Simulation summary

V_O with NH added, near the amorphous SiO2/amorphous InGaZnO4 interface, at a depth of 1.3 Å in amorphous InGaZnO4 from interface 1 by TASK (remark: one site in one model; the glass itself may hold the carrier; the passivant doesn't stay bonded at the defect; the defect moves or rebonds away from this site; an unsure charge correction; the same calculation in HSE06 missed its lab check) -> (+6/0) charge transition level above the VBM of amorphous InGaZnO4 0.36 eV